crystal & symmetry & system & method & remark & result \\
\hline
InAl4P5 & I-4 & O substituting for P (next to 4 Al), 1 in 15 & r2SCAN meta-GGA & - & net spin moment of the cell 0.926 μB; largest spin moment on one atom 0.030 μB \\
Sr2Pt2Sn & C2/c & (100) surface, 9.8 Å film & HISS & - & work function 2.67 eV \\
Co2NiCu & R3m & (11-20) surface, 7.4 Å film & r2SCAN meta-GGA & - & density of states within about 0.2 eV of the Fermi level 0.751 states/eV per atom; spin polarisation near the Fermi level -59.55 %; largest spin moment on one atom 2.077 μB \\
GdPd2In & Fm-3m & (110) surface, 4.8 Å film & HISS & - & spin polarisation near the Fermi level 11.75 %; largest spin moment on one atom 7.086 μB \\
V₆Pd₃NiAg₂ & C2/m, #12 & - & r2SCAN meta-GGA & - & bulk modulus 184 GPa \\
Sn2TiO4 & P42/mbc & Ge substituting for Ti, 1 in 4 & mBEEF & doubtful: it includes the strain energy of another functional's geometry & substitution energy 4.79 eV \\
CsLiMgS₂ & C2/m, #12 & substitutional Br on the S site (BrS) (5-fold site), 1 in 12 & HSE06 hybrid DFT & doubtful: it includes the strain energy of another functional's geometry & substitution energy 2.22 eV \\
Ti₃Ru₂Sn₃ & P6̄2m, #189 & neutral Ru on the Ti site (RuTi), 24-atom cell & v2-sregTM & - & density of states within about 0.4 eV of the Fermi level 0.632 states/eV per atom \\